DFT results

LC-ωPBE-D3(BJ)/SMD//B3LYP-D4 predicts that the aqueous cleavage of the Si-Si bond of Si(OH)-Si at a corner of a ten-atom cage cut from silicon and capped with H, as on a (111) face (a cluster model of silicon) by NH2O⁻ (3 further explicit waters, etchant at 1 mol/L, associative path) (remark: this method missed its lab check; no saddle was found, so a constrained structure stands in for it) has a Gibbs energy change from the separated reactants to transition state 2 (Si–Si bond scission) at 25 °C of 35.8 kJ/mol.

rev-vdW-DF2 predicts that HN(CH3)2 adsorbed on Pt(111) (remark: this method missed its lab check) has an E_ads (negative if bound) of -1.51 eV and an energy of formation from CH₄(g), NH₃(g) and H₂(g) of 0.39 eV.

r2SCAN+rVV10 gives a bilayer of α-In2Se3-type Al2Se3 (fourfold side down) in AbBcA BcCaB stacking (sites lettered from the bottom, anions in capitals) (remark: not checked against measurements; rough, as the gap is nearly or fully closed) an electrostatic potential of the top vacuum region relative to the bottom one of -3815.3 mV and an interlayer charge transfer (electrons moved from the lower to the upper layer) of -1.68 ×10¹² cm⁻².

DFT (r2SCAN) gives a suspended 0.75 nm diameter [100]-oriented nanowire of Os₂Al₃ (I4/mmm) (10 atoms per unit cell, composition Al₆Os₄) (remark: magnetic here, unlike the bulk, perhaps spuriously; functionals differ widely on its moments; another spin state competes; another spin state is nearly tied, and may conduct very differently) a highest atom-resolved magnetic moment of 1.12 μB, a min. on-site moment μ_min (negative if antiparallel to μ_max) of -0.13 μB and a net total of the atom-resolved magnetic moments (10-atom cell) of 1.97 μB.

DFT (r2SCAN) predicts that an In atom (bonded to 6 O; 2.67 Å from the defect) at interstitial H (charge +1; as a hydroxyl; nearest metals In at 2.6 Å, Zn at 2.7 Å, In at 2.7 Å, Ga at 2.7 Å and In at 3.0 Å) in amorphous indium gallium zinc oxide with an atomic ratio of In:Ga:Zn = 2:1:2 (remark: such values missed their lab check, which had only other elements; a learned potential made the glass) has a QCC C_Q for In-115 of -100 MHz and an EFG asymmetry parameter η of 0.47.

RPBE on r2SCAN geometries gives vacancy-mediated scandium diffusion in NiSi₂ (Fm3̄m) (from Sc_Ni plus V_Ni, ground-state pair has Sc moved to the Si sublattice, rich-limit chemical potentials from the elements or vanishing vacancy formation energy, competing compounds neglected) (remark: the same calculation in r2SCAN missed its lab check; an upper bound; diffusion in real samples may be far faster) a Q with thermal equilibrium vacancies (Ni-rich limit) of 3.58 eV and a Q with thermal equilibrium vacancies (Si-rich limit) of 2.64 eV.

RPBE predicts that diffusion of the interstitial O along the coincidence interface of RuAl(110) with Si-terminated 3C-SiC(111) (13:20 coincidence cell, rotation angle 16.1°, SiC strained by 0.8% and -1.3%) (remark: the same calculation in r2SCAN missed its lab check; an idealized interface) has an energy of the defect at the boundary minus that of the same defect in bulk RuAl of -2.50 eV.

DFT (r2SCAN) gives a Ga atom (neighbours O at 1.83, 1.84 and 1.84 Å; H at 1.63 Å; nearest metal Zn at 3.10 Å; 1.63 Å from the defect) at an O vacancy holding one H (charge +1; as H on metal; the missing O was bonded to 2 Ga and 1 Zn; nearest metals Ga at 1.8 Å, Zn at 2.2 Å, Ga at 2.9 Å, Zn at 3.1 Å and Zn at 3.2 Å) in amorphous indium gallium zinc oxide with an atomic ratio of In:Ga:Zn = 1:1:2 (remark: such values missed their lab check; a learned potential made the glass; includes a lasting rearrangement of the glass) a gallium-71 quadrupolar coupling C_Q of 6.4 MHz and an EFG asymmetry parameter η of 0.19.

LAK on r2SCAN geometries predicts that an O atom (bonded to 1 In and 2 Ga at 1.81 to 2.10 Å) in amorphous In-Ga oxide (In:Ga = 1:2) (defect-free, quenched sample 4) (remark: such values missed their lab check; a learned potential made the glass) has a ¹⁷O quadrupolar coupling constant C_Q of 5.43 MHz.

DFT (r2SCAN) gives an In atom (with a share of the trapped electrons; neighbours O at 2.12, 2.23, 2.33, 2.47 and 2.53 Å; nearest metal In at 3.02 Å; 4.18 Å from the defect) at interstitial H (charge -1; as a hydroxyl; nearest metals Zn at 2.4 Å, Zn at 2.5 Å, Ga at 2.9 Å, Ga at 3.2 Å and In at 3.3 Å) in amorphous indium gallium zinc oxide with an atomic ratio of In:Ga:Zn = 3:1:2 (remark: such values missed their lab check, which had only other elements; a learned potential made the glass; it may ionize in a larger cell; metals trap two of the electrons, and in HSE06 such forms are almost never as stable as charge +1; includes a lasting rearrangement of the glass) a QCC C_Q for In-115 of -354 MHz and an EFG asymmetry parameter η of 0.48.

hybrid DFT (HSE06) gives Y on Hf's site next to interstitial H in HfZrO4 (Pc) (polar orthorhombic phase, Hf and Zr in alternate (001) planes, charge -1, spin 1/2, about C1 symmetry, nucleus: Zr with 7 O at 2.10 to 2.30 Å and 1 H at 2.57 Å, with the most spin) (remark: hardly checked against measurements for such a metal; this charge is never the stable one; much of the isotropic part may be the PAW potential's error; the isotropic part is numerically unsure by about 3 MHz; the orbital term is left out, and may be large; the isotropic part lacks core polarization) an isotropic ⁹¹Zr HFCC of 31.5 MHz.

r2SCAN on r2SCAN+rVV10 geometries predicts that a C atom (in a molecule with no bond to the surface; bonded to 3 H and C; one of 3 alike) of intact adsorbed NEt3 on bare Cu(111) (coverage 1.14 per nm²) has a ground-state QTAIM charge of C of 0.05 e.